Calculated properties

Ni₄PtFe₂Mn (space group Amm2, #38) by WC (remark: doubtful: it includes the strain energy of another functional's geometry) -> formation energy per atom -0.08 eV/atom
NiCu3Al (space group R3m) by r2SCAN meta-GGA (remark: doubtful: it includes the strain energy of another functional's geometry) -> formation energy per atom 0.00 eV/atom
Sc2PTe2 (space group R-3m) by DFT-LDA (remark: doubtful: it includes the strain energy of another functional's geometry) -> formation energy per atom -1.16 eV/atom
AlAgPdHf (space group F4̄3m, #216) by HSE06 hybrid DFT (remark: doubtful: it includes the strain energy of another functional's geometry) -> formation energy per atom -0.54 eV/atom
Sc2Ru3Al (space group Cmmm) by HSE06 hybrid DFT (remark: doubtful: it includes the strain energy of another functional's geometry) -> formation energy per atom -0.72 eV/atom
Zn₄Pt₂Ba (space group P4₂/mnm, #136) by DFT (PBEsol) -> formation energy per atom -0.51 eV/atom
Au4Cu4In (space group I4/m) by r2SCAN meta-GGA -> formation energy per atom -0.04 eV/atom
SnInZn₂Ba (space group P4/nmm, #129) by r²SCAN+SOC -> formation energy per atom -0.46 eV/atom
AgNi₂Zr₂ (space group P4/mbm, #127) by DFT (PBEsol) -> formation energy per atom -0.40 eV/atom
MgSbSe₂I (space group C2/m, #12) by HSE06 hybrid DFT -> formation energy per atom -0.81 eV/atom
GaNi₂Ge₂ (space group Pmmn, #59) by SevenNet-l3i5 (machine-learned potential) -> formation energy per atom -0.24 eV/atom
Ga₅Cu₂Ba (space group Immm, #71) by optPBE-vdW (remark: doubtful: it includes the strain energy of another functional's geometry) -> formation energy per atom -0.27 eV/atom